Calculated properties

ZnCo$_6$P$_4$ (#187)
functional: r2SCAN meta-GGA
fractional change in magnetic moment per fractional change in volume: 3.03
bulk modulus: 218 GPa

Al$_2$In$_3$F$_9$ (#167)
functional: r2SCAN shifted to the HSE06 gap
static refractive index n(0): 1.76
optical dielectric constant: 3.08
index of refraction at 589 nm: 1.81
static electronic birefringence: 0.018
optical anisotropy Δn (589 nm): 0.016
ν$_d$: 19

V$_2$NbSb (#40)
functional: r2SCAN meta-GGA
formation energy from the elements: -0.26 eV/atom

Zn$_8$Rh$_2$Mg (#12)
functional: r2SCAN meta-GGA
electric field gradient V$_{zz}$ at Mg: -1.58 ×10²¹ V/m²
η of the EFG at Mg: 0.58
absolute value of eQV_zz/h at the magnesium nucleus: 7.59 MHz
highest NQR transition frequency for Mg: 2.15 MHz
electric field gradient V$_{zz}$ at Rh: -1.81 ×10²¹ V/m²
η of the EFG at Rh: 0.83